DFT results

Compound	Space group	System	Theory	Result
pseudowollastonite-type SrSiO₃(101̄) surface	-	against: InP	r2SCAN	semilocal ionisation energy 7.20 eV; semilocal electron affinity 1.87 eV
SrZn₂O₃	No. 36	-	HSE06	net magnetic moment 0.00 μB per atom